First-principles data

With r2SCAN, we obtain for Pd on the Hf site (Pd_{Hf}) in m-HfO2 (charge state -2) a Bader charge of Hf (one atom 3.1 Å from the defect's centre) of 2.63 e, a Bader charge of O (one atom 3.2 Å from the defect's centre) of -1.30 e, a Bader charge of Hf (mean over 2 atoms 3.5 Å from the defect's centre) of 2.63 e, a Bader charge of Hf (mean over 2 atoms 3.6 Å from the defect's centre) of 2.65 e, a Bader charge of Hf (one atom 4.0 Å from the defect's centre) of 2.62 e and a Bader charge of Hf (one atom 4.1 Å from the defect's centre) of 2.65 e.
With r2SCAN on r2SCAN+rVV10 geometries, we obtain for a Hf atom (in C8H19HfN2; bonded to 2 N and C, and to 2 O of the surface) of the adsorbed product of the step O-Hf(NEt2)3* → O-Hf(NEt2)(NEtCHMe)* + HNEt2 (earlier: Hf(NEt2)4 binds at O-H and loses NEt2 as HNEt2) on OH-terminated α-cristobalite SiO2(101) bearing 4.9 single Si–OH groups per square nanometer (areal coverage of 0.61 per square nanometer) (remark: the product may have lower forms) a Bader charge of Hf (ground state) of 2.32 e, a Bader charge of Hf (with the core hole, counting its charge) of 2.35 e and an adsorbate's gain of Bader electrons with the core hole (which overstates the charge transfer) of 0.25.